Simulation summary

formula; system; method; remark; result
polar o-phase (Pca21) HfO2 (011) film with 8 layers of metal ions and vacuum on both sides; polar axis: c, biaxial strain: +1.5%, adsorbates per 38 Å² cell: 1 OH⁻ (positive face) + 1 H⁺ (negative face); one-shot HSE06 on r2SCAN+rVV10 orbitals and geometries; "not checked against measurements; sensitive to the arrangement of H; the k-mesh can miss a band edge"; "IE (positive polar face) 7.74 eV; ionization energy of the negative polar surface 6.18 eV; depth of the conduction band minimum below the vacuum level of the positive polar face 2.81 eV; χ (P⁻ surface) 1.24 eV; calculated E_gap (counting any surface states) 4.94 eV"
m-ZrO2 (100) slab in vacuum (P21/c, 6 cation layers); HF coverage of 2 per 28 Å² on each side; one-shot HSE06 on r2SCAN+rVV10 orbitals and geometries; "this method missed its lab check; sensitive to the arrangement of H; the k-mesh can miss a band edge"; ionisation energy from the bulk band edge (mean of both faces) 8.66 eV